Simulation summary

| Formula | Space group | System | Theory | Result |
|---|---|---|---|---|
| ordered Ag2Si0.5Ge0.5S3 | P1 | uniaxial [100] strain of +2% | PBEsol | hole conductivity effective mass (directional harmonic mean) 0.404 m_0; elastic strain energy 1.325 meV/atom; longitudinal stress in uniaxial tension (+) or compression (−) 1.058 GPa |
| ordered In0.2Ga0.8P0.4As0.6 | Imm2 | uniaxial [010] strain of -1% | SG4 | hole conductivity effective mass (directional harmonic mean) 0.305 m_0 |
| Ca3SeTe2 | P-3m1 | - | AM05 | hole conductivity effective mass (directional harmonic mean) 0.339 m_0; Hill-averaged shear modulus GH 27.27 GPa; Young's modulus (Voigt–Reuss–Hill average) 67.25 GPa; elastic tensor component C11 75.80 GPa; elastic tensor component C12 21.94 GPa |
| CdGa4P4Se | R3m | - | AK13 | hole conductivity effective mass (directional harmonic mean) 0.355 m_0 |